Calculated properties

## TaVCN in Pmm2, #25, +1.5% [100] uniaxial strain, lateral dimensions fixed
PBE+rVV10L results
density of electronic states g(E) within roughly 0.2 eV on either side of the Fermi level: 0.682 states/eV per atom

## SnReSe4 in P-6m2
DFT (r2SCAN) results
density of electronic states g(E) within roughly 0.2 eV on either side of the Fermi level: 0.440 states/eV per atom

## ordered Cd0.5Mg0.5O in P4/nmm, #129
DFT (r2SCAN) results
density of electronic states g(E) within roughly 0.2 eV on either side of the Fermi level: 0.090 states/eV per atom

## In2AsBi in P-4m2
DFT (LDA) results
density of electronic states g(E) within roughly 0.2 eV on either side of the Fermi level: 0.441 states/eV per atom
average band velocity magnitude at EF: 9.414 10⁵ m/s

## VNbC2 in P4/mmm, #123
DFT (LDA) results
density of electronic states g(E) within roughly 0.2 eV on either side of the Fermi level: 0.501 states/eV per atom
average band velocity magnitude at EF: 5.187 10⁵ m/s

## TaOsAgZn in P4mm, #99, at 8 gigapascals
revTPSS results
density of electronic states g(E) within roughly 0.2 eV on either side of the Fermi level: 0.494 states/eV per atom
average band velocity magnitude at EF: 4.036 10⁵ m/s

## CoPtNi2Si4 in Pm, #6, +1.6% [100] uniaxial strain, lateral dimensions fixed
DFT-PBE results
density of electronic states g(E) within roughly 0.2 eV on either side of the Fermi level: 0.291 states/eV per atom
strain energy: 2.565 meV atom⁻¹
σ_uniaxial (tensile > 0): 4.172 GPa

## Cu2NCl in C2, #5
DFT (LDA) results
density of electronic states g(E) within roughly 0.2 eV on either side of the Fermi level: 0.414 states/eV per atom
average band velocity magnitude at EF: 3.738 10⁵ m/s